Calculated properties

## Cu2GaAl2 in P-3m1, spin-orbit: if heavy
DFT-r2SCAN results
r2SCAN square-wire resistivity ρ (w = 8 nm, T = 300 K, any SOC correction included): 20.5 μΩ·cm

## NaSi4Sr3 in Pmm2, orthorhombic
DFT-r2SCAN results
optical transmission window width above the lowest-energy plasmon: 0.00 eV
hyperbolic bandwidth: 0.21 eV
CIELAB chroma C*_ab: 3
L*: 68
redness (a*): -3
b* component in CIE L*a*b* color space: 1

## LaNi2B2C in I4/mmm, (110) surface, no spin
DFT-r2SCAN results
WF: 3.43 eV

## Mg2Ti3O8 in P-1
PBE0 results
static dielectric constant κ: 35.3

## Cu2O4Sr in I41/a, tetragonal
r2SCANh results
remark: without LO-TO splitting
top zone-centre optical mode: 688 cm⁻¹

## Ba2SnSbO6 in Fm-3m, (111) surface
DFT-r2SCAN results
surface formation energy: 0.41 J m⁻²

## MgO6Os2 in C2/m, monoclinic
DFT-r2SCAN results
bulk modulus B: 157 GPa

## Hf3N8V4 in P63/mmc, hexagonal
DFT-r2SCAN results
shear modulus of elasticity: 189 GPa
Young's modulus E: 460 GPa

## C3NbZr2 (10-12) in P63/mmc, hexagonal
DFT-r2SCAN results
surface formation energy: 2.47 J m⁻²

## Ge2O6Sn in P-31m, trigonal, temperature: 300
DFT-r2SCAN results
κ_ph ∥ c (300 K, BTE, r2SCAN): 30.96 W m-1 K-1
r2SCAN isotope effect P = (κ_pure − κ_nat)/κ_nat on the lattice thermal conductivity at room temperature: 4.0 %

## K2PdTe in Cmcm
r2SCAN+rVV10 results
ΔE_f: -0.80 eV/atom

## AlNaS3Zn in Cc, monoclinic
DFT-r2SCAN results
static dielectric constant κ: 7.2

## C6GeHf in P63mc, hexagonal
r2SCAN, for one domain at 0 K results
absolute value of the piezoelectric charge constant d_33 along the c axis: 0.1 pC/N

## half-Heusler GeNiZr, carriers: holes
PBEsol, with HSE06's band energies results
mobility of holes along the most favourable axis, computed using full matrix elements: 99 cm² V⁻¹ s⁻¹
hole mobility weighted by the density-of-states effective mass to the power 3/2: 290 cm² V⁻¹ s⁻¹
τ_m (holes): 48 fs
p-type Seebeck coefficient magnitude predicted by that model for 10¹⁸ carriers/cm³: 550 uV/K
relative contribution of acoustic modes to the resistivity of holes, to the nearest 5%: 30 %
hole density-of-states effective mass (HSE06 bands): 2.07 m0

## CuGdO2 in I41/amd, tetragonal
DFT-HSE06 results
remark: without scattering by spins
lattice thermal conductivity along the a axis at room temperature from the Boltzmann transport equation with HSE06: 7.91 W m-1 K-1
κ_L along b at room temperature (BTE, HSE06): 7.91 W m-1 K-1
κ_L along c at room temperature (HSE06, phonon BTE): 4.52 W m-1 K-1
direction-averaged LTC in the isotopically pure limit at room temperature (phonon BTE at the HSE06 level): 6.84 W m-1 K-1
largest principal value of the lattice thermal conductivity tensor at room temperature (HSE06, phonon BTE): 7.91 W m-1 K-1

## FeAuO2 in R-3m, u: 5.0, double counting: following, bands: pbesol, kelvin: 600, wavelength: 633
PBEsol+DMFT at 600 K with U = 5 eV and no U on the anions results
calculated paramagnetic-state gap in the dynamical mean-field theory calculation of optical properties: 1.1 eV
R(633 nm) from DMFT: 35 %
DMFT-calculated linear absorption coefficient for 633 nm light: 9.4 per μm
photon energy at which an insulator's DMFT absorption coefficient reaches 5 μm⁻¹: 1.8 eV
α_sol (200 nm insulator film, DMFT): 50 %

## O5Si2Tl2 in Pbcn, orthorhombic
DFT-r2SCAN results
cell volume per atom: 16.8 A^3/atom

## CrNbO6Pt in P312, trigonal
DFT-r2SCAN results
ΔE_f: -1.97 eV/atom

## GaPt (100) in P213, cubic
DFT-r2SCAN results
WF: 4.62 eV

## AlNb6Sn in Pm-3, cubic
DFT-PBEsol results
shear modulus of elasticity: 45 GPa
Young's modulus E: 124 GPa

## AuCo3Fe8 in P4/mmm, tetragonal
DFT-r2SCAN results
cell volume per atom: 12.1 A^3/atom

## As2Ge3Pt4Te3 in R3, rhombohedral
r2SCAN+rVV10 results
magnetic moment: 0.00 μB per atom

## Ac4Si3 in I-43d, cubic
DFT-HSE06 results
calculated energy gap: 0.00 eV

## F2Gd2O4TeY2 in P21/c, monoclinic
DFT-HSE06 results
calculated energy gap: 2.04 eV